First-principles data

With ωB97M-V/SMD//B3LYP-D4, we obtain for the third transition state in the aqueous cleavage of the Si-Si bond of Si(OH)3-Si(SiH3)2GeH3 (a cluster model of SiGe) by HF (3 further explicit waters, etchant at 1 mol/L, associative path; at this point: H transfer) an IAO atomic charge at the Si centre of 2.01 e and an IAO charge q(Si) of the leaving atom of -0.38 e.
Calculations on the third transition state in the aqueous cleavage of the Si-Si bond of Si(SiH3)(OH)2-SiH3 (a cluster model of silicon) by F⁻ (1 further explicit water, etchant at 1 mol/L, associative path; at this point: H transfer) with ωB97M-V/SMD//B3LYP-D4 yield an IAO atomic charge at the Si centre of 1.55 e and an IAO charge q(Si) of the leaving atom of -0.01 e.